- low-density a-InGaZnO4 model with ρ = 5.53 g·cm⁻³, In atom (bonded to 6 O; 3.94 Å from the defect) at an O vacancy (charge +2; the missing O was bonded to 3 In and 1 Ga; nearest metals Ga at 2.1 Å, In at 2.3 Å, In at 2.6 Å, In at 2.6 Å and Ga at 3.3 Å): HSE06 on r2SCAN geometries (remark: such values missed their lab check, which had only other elements; a learned potential made the glass; includes a lasting rearrangement of the glass) QCC C_Q for In-115 139 MHz
- a-In–Ga–Zn–O with cation ratio In:Ga:Zn = 2:1:1, In atom (bonded to 6 O at 2.10 to 2.32 Å), no defects, quench #6: LAK on r2SCAN geometries (remark: such values missed their lab check, which had only other elements; a learned potential made the glass) QCC C_Q for In-115 158 MHz
- amorphous InZnO_x (In/Zn = 1/1), In atom (bonded to 6 O; 2.88 Å from the defect) at interstitial H (charge +1; as a hydroxyl; nearest metals Zn at 2.3 Å, Zn at 2.5 Å, In at 2.6 Å, Zn at 2.9 Å and In at 2.9 Å): HSE06 on r2SCAN geometries (remark: such values missed their lab check, which had only other elements; a learned potential made the glass) QCC C_Q for In-115 -210 MHz
- a-In–Ga–Zn–O with cation ratio In:Ga:Zn = 5:1:6, In atom (bonded to 5 O; to 6 O without the defect; 3.44 Å from the defect) at an O vacancy (charge +2; the missing O was bonded to 1 In, 1 Ga and 1 Zn; nearest metals Zn at 2.4 Å, Ga at 2.7 Å, In at 2.8 Å, Zn at 3.2 Å and Zn at 3.3 Å): DFT-r2SCAN (remark: such values missed their lab check, which had only other elements; a learned potential made the glass; the sign means little, as η is near 1) QCC C_Q for In-115 -204 MHz, quadrupole asymmetry parameter η 0.94
- amorphous In-Ga-Zn oxide (In:Ga:Zn = 4:1:1), In atom (bonded to 5 O and 1 H; to 6 O without the defect; 2.29 Å from the defect) at an O vacancy holding two H (charge +2; as one H on metal and a hydroxyl; the missing O was bonded to 2 In, 1 Ga and 1 Zn; nearest metals In at 1.6 Å, Ga at 2.4 Å, In at 2.5 Å, Zn at 2.8 Å and In at 3.7 Å): DFT-r2SCAN (remark: such values missed their lab check, which had only other elements; a learned potential made the glass) QCC C_Q for In-115 203 MHz, quadrupole asymmetry parameter η 0.32
- amorphous-phase In2O3, In atom (bonded to 5 O; 3.95 Å from the defect) at an O vacancy (charge +2; the missing O was bonded to 4 In; nearest metals In at 2.2 Å, In at 2.4 Å, In at 2.4 Å, In at 2.7 Å and In at 4.0 Å): DFT-r2SCAN (remark: such values missed their lab check, which had only other elements; a learned potential made the glass; the sign means little, as η is near 1) QCC C_Q for In-115 134 MHz, quadrupole asymmetry parameter η 0.92
- a-In–Ga–Zn–O with cation ratio In:Ga:Zn = 1:1:2, In atom (bonded to 5 O and 1 H; to 5 O without the defect; 2.42 Å from the defect) at interstitial H (charge -1; as H on metal; nearest metals Ga at 1.6 Å, Ga at 2.4 Å, In at 2.4 Å, Zn at 2.5 Å and Zn at 3.2 Å): DFT-r2SCAN (remark: such values missed their lab check, which had only other elements; a learned potential made the glass; usually not the lowest form at this charge; the sign means little, as η is near 1) QCC C_Q for In-115 212 MHz, quadrupole asymmetry parameter η 0.94
- amorphous InGaO_x (In/Ga = 3/1), In atom (neighbours O at 2.12, 2.12, 2.13 and 2.18 Å; H at 1.80 Å; nearest metal Ga at 3.12 Å; 1.8 Å from the defect) at interstitial H (charge -1; as H on metal; nearest metals In at 1.8 Å, In at 2.0 Å, Ga at 2.8 Å, In at 3.0 Å and Ga at 3.1 Å): HSE06 on r2SCAN geometries (remark: such values missed their lab check, which had only other elements; a learned potential made the glass; usually not the lowest form at this charge) QCC C_Q for In-115 257 MHz, quadrupole asymmetry parameter η 0.81
- amorphous In-Ga-Zn oxide (In:Ga:Zn = 3:1:2), In atom (bonded to 5 O; to 6 O without the defect; 3.60 Å from the defect) at an O vacancy holding one H (charge -1; as H on metal; the missing O was bonded to 1 In, 1 Ga and 2 Zn; nearest metals Zn at 1.9 Å, Ga at 1.9 Å, Zn at 2.4 Å, In at 3.2 Å and Ga at 3.4 Å): DFT-r2SCAN (remark: such values missed their lab check, which had only other elements; a learned potential made the glass; it may ionize in a larger cell; metals trap two of the electrons, and in HSE06 such forms are almost never as stable as charge +1) QCC C_Q for In-115 305 MHz, quadrupole asymmetry parameter η 0.86
- a-In–Ga–Zn–O with cation ratio In:Ga:Zn = 4:2:3, In atom (bonded to 5 O; to 6 O without the defect; 2.47 Å from the defect) at an O vacancy holding one H (charge +1; as H on metal; the missing O was bonded to 1 In, 1 Ga and 2 Zn; nearest metals Ga at 1.7 Å, Zn at 2.1 Å, In at 2.5 Å, Zn at 2.8 Å and Zn at 3.5 Å): DFT-r2SCAN (remark: such values missed their lab check, which had only other elements; a learned potential made the glass; the sign means little, as η is near 1) QCC C_Q for In-115 -280 MHz, quadrupole asymmetry parameter η 0.90
- a-In–Ga–Zn–O with cation ratio In:Ga:Zn = 3:2:1, In atom (bonded to 6 O; 2.71 Å from the defect) at interstitial H (charge -1; as a hydroxyl; nearest metals Zn at 2.3 Å, Ga at 2.5 Å, In at 2.7 Å, In at 2.7 Å and In at 2.7 Å): LAK on r2SCAN geometries (remark: such values missed their lab check, which had only other elements; a learned potential made the glass; it may ionize in a larger cell; metals trap two of the electrons, and in HSE06 such forms are almost never as stable as charge +1; includes a lasting rearrangement of the glass) QCC C_Q for In-115 120 MHz
- a-In–Ga–Zn–O with cation ratio In:Ga:Zn = 10:1:1, In atom (bonded to 5 O; 2.67 Å from the defect) at interstitial H (charge +1; as a hydroxyl; nearest metals Zn at 2.2 Å, In at 2.6 Å, In at 2.7 Å, In at 2.8 Å and In at 2.9 Å): LAK on r2SCAN geometries (remark: such values missed their lab check, which had only other elements; a learned potential made the glass) QCC C_Q for In-115 -140 MHz
- amorphous In-Zn oxide (In:Zn = 1:2), In atom (bonded to 6 O at 2.13 to 2.34 Å), defect-free, quenched sample 1: LAK on r2SCAN geometries (remark: such values missed their lab check, which had only other elements; a learned potential made the glass) QCC C_Q for In-115 -77 MHz
- a-In–Ga–Zn–O with cation ratio In:Ga:Zn = 2:2:1, In atom (bonded to 5 O at 2.06 to 2.26 Å), no defects, quench #3: DFT-r2SCAN (remark: such values missed their lab check, which had only other elements; a learned potential made the glass) QCC C_Q for In-115 282 MHz, quadrupole asymmetry parameter η 0.61
- amorphous InZnO_x (In/Zn = 2/1), In atom (neighbours O at 2.04, 2.11, 2.21 and 2.36 Å; H at 1.82 Å; nearest metal Zn at 3.10 Å; 1.82 Å from the defect) at interstitial H (charge -1; as H on metal; nearest metals In at 1.8 Å, In at 2.1 Å, In at 2.7 Å, Zn at 3.1 Å and Zn at 3.4 Å): DFT-r2SCAN (remark: such values missed their lab check, which had only other elements; a learned potential made the glass; usually not the lowest form at this charge) QCC C_Q for In-115 -374 MHz, quadrupole asymmetry parameter η 0.31
- a-In–Ga–Zn–O with cation ratio In:Ga:Zn = 3:1:1, In atom (bonded to 6 O at 2.14 to 2.37 Å), no defects, quench #3: HSE06 on r2SCAN geometries (remark: such values missed their lab check, which had only other elements; a learned potential made the glass) QCC C_Q for In-115 -106 MHz